First-principles data

compound & symmetry & method & result \\
\hline
orthorhombic C2Ni4Sr & Cmmm & DFT (r2SCAN) & mean Bader charge (Sr) 1.39 e; mean Bader charge (Ni) 0.21 e; mean Bader charge (C) -1.11 e \\
monoclinic AgMnSrTe3 & P21/m & r2SCAN+rVV10 & mean Bader charge (Ag) 0.03 e; mean Bader charge (Sr) 1.46 e; mean Bader charge (Mn) 0.99 e; mean Bader charge (Te) -0.83 e \\
tetragonal CaPPt & I41md & DFT (r2SCAN) & mean Bader charge (Ca) 1.46 e; mean Bader charge (Pt) -0.91 e; mean Bader charge (P) -0.55 e \\
tetragonal Al2MnZn & I-4m2 & DFT (r2SCAN) & mean Bader charge (Mn) -0.39 e; mean Bader charge (Zn) -0.82 e; mean Bader charge (Al) 0.61 e \\
hexagonal Ce2FHSe2 & P-6m2 & DFT (r2SCAN) & mean Bader charge (Ce) 1.93 e; mean Bader charge (H) -0.60 e; mean Bader charge (Se) -1.22 e; mean Bader charge (F) -0.82 e \\
rhombohedral Ge3I8Mn & R-3m & r2SCAN+U+rVV10 & mean Bader charge (Mn) 1.21 e; mean Bader charge (Ge) 0.75 e; mean Bader charge (I) -0.43 e \\
monoclinic Au6Hf2In & C2/m & DFT (r2SCAN) & mean Bader charge (Hf) 1.89 e; mean Bader charge (Au) -0.77 e; mean Bader charge (In) 0.83 e \\
tetragonal Al7Ba2Si & P-4m2 & DFT (r2SCAN) & mean Bader charge (Ba) 1.17 e; mean Bader charge (Al) -0.12 e; mean Bader charge (Si) -1.53 e \\
orthorhombic Fe3Pt2Rh3 & Pmmm & DFT (r2SCAN) & mean Bader charge (Fe) 0.78 e; mean Bader charge (Rh) -0.25 e; mean Bader charge (Pt) -0.79 e \\
rhombohedral AgNi2Si4 & R-3m & DFT (r2SCAN) & mean Bader charge (Ni) -0.98 e; mean Bader charge (Ag) -0.06 e; mean Bader charge (Si) 0.51 e \\
tetragonal Al2Ni9Ru & P4/mmm & DFT (r2SCAN) & mean Bader charge (Ni) -0.45 e; mean Bader charge (Ru) -0.03 e; mean Bader charge (Al) 2.02 e \\
orthorhombic Ge2Ni & Cmce & DFT (r2SCAN) & mean Bader charge (Ni) -0.25 e; mean Bader charge (Ge) 0.13 e \\
orthorhombic Ag3Sr3Zn8 & Immm & DFT (r2SCAN) & mean Bader charge (Sr) 1.34 e; mean Bader charge (Ag) -0.51 e; mean Bader charge (Zn) -0.31 e \\
tetragonal B2Fe5MnMo2 & P4/mbm & DFT (r2SCAN) & mean Bader charge (Mo) 0.64 e; mean Bader charge (Mn) 0.25 e; mean Bader charge (Fe) 0.00 e; mean Bader charge (B) -0.76 e \\
monoclinic As4Ni2Pd2TiZr2 & Pm & DFT (r2SCAN) & mean Bader charge (Zr) 1.66 e; mean Bader charge (Ti) 1.43 e; mean Bader charge (Ni) -0.16 e; mean Bader charge (Pd) -0.45 e; mean Bader charge (As) -0.88 e \\
tetragonal CaGe6Rh4 & I-42m & DFT (r2SCAN) & mean Bader charge (Ca) 1.42 e; mean Bader charge (Rh) -0.68 e; mean Bader charge (Ge) 0.22 e \\
trigonal AgAuNb2S4 & P-3m1 & DFT (r2SCAN) & mean Bader charge (Ag) 0.32 e; mean Bader charge (Au) 0.17 e; mean Bader charge (Nb) 1.54 e; mean Bader charge (S) -0.89 e \\
Rb3CeF6 & P21/c & r2SCAN+U & mean Bader charge (Rb) 0.91 e; mean Bader charge (Ce) 2.29 e; mean Bader charge (F) -0.83 e \\
α-Ga4GeO8 & C2/m & DFT (r2SCAN) & mean Bader charge (Ga) 1.99 e; mean Bader charge (Ge) 2.55 e; mean Bader charge (O) -1.32 e \\
La2PdAg3 & Pmm2 & DFT (r2SCAN) & mean Bader charge (La) 1.51 e; mean Bader charge (Pd) -1.01 e; mean Bader charge (Ag) -0.67 e \\
tetragonal CoNa5O2Te & P4/mmm & DFT (r2SCAN) & mean Bader charge (Na) 0.84 e; mean Bader charge (Co) 0.22 e; mean Bader charge (O) -1.39 e; mean Bader charge (Te) -1.63 e \\
monoclinic F7Fe3O & Cc & r2SCAN+U & mean Bader charge (Fe) 2.07 e; mean Bader charge (O) -1.13 e; mean Bader charge (F) -0.73 e \\
tetragonal Ba4Bi2N & I4/mmm & r2SCAN+rVV10 & mean Bader charge (Ba) 1.27 e; mean Bader charge (Bi) -1.77 e; mean Bader charge (N) -1.55 e \\
Cs3CeBi2S6 & C2/m & r2SCAN+rVV10 & mean Bader charge (Cs) 0.79 e; mean Bader charge (Ce) 1.88 e; mean Bader charge (Bi) 1.38 e; mean Bader charge (S) -1.17 e \\
chalcopyrite AgInSe2 & - & r2SCAN+rVV10 & mean Bader charge (Ag) 0.33 e; mean Bader charge (In) 1.14 e; mean Bader charge (Se) -0.73 e \\
tetragonal AuRhZn2 & I4/mmm & DFT (r2SCAN) & mean Bader charge (Rh) -0.44 e; mean Bader charge (Au) -0.65 e; mean Bader charge (Zn) 0.55 e \\
rhombohedral Ag2BiI6Tl & R3 & r2SCAN+rVV10 & mean Bader charge (Tl) 0.60 e; mean Bader charge (Ag) 0.40 e; mean Bader charge (Bi) 1.19 e; mean Bader charge (I) -0.43 e \\
Ba2Pt2Sn & C2/c & DFT (r2SCAN) & mean Bader charge (Ba) 1.22 e; mean Bader charge (Pt) -1.16 e; mean Bader charge (Sn) -0.13 e \\
SrNiGe3 & I4mm & DFT (r2SCAN) & mean Bader charge (Sr) 1.37 e; mean Bader charge (Ni) -0.42 e; mean Bader charge (Ge) -0.32 e \\
orthorhombic Ga2GeLa2 & Cmcm & DFT (r2SCAN) & mean Bader charge (La) 1.35 e; mean Bader charge (Ga) -0.67 e; mean Bader charge (Ge) -1.36 e \\
orthorhombic InY & Pnma & DFT (r2SCAN) & mean Bader charge (Y) 1.41 e; mean Bader charge (In) -1.41 e \\
C12H19BiN2O4S & Pc & r2SCAN+rVV10 & mean Bader charge (N) -1.10 e; mean Bader charge (H) 0.05 e; mean Bader charge (Bi) 1.65 e; mean Bader charge (C) 0.10 e; mean Bader charge (O) -1.41 e; mean Bader charge (S) 4.02 e \\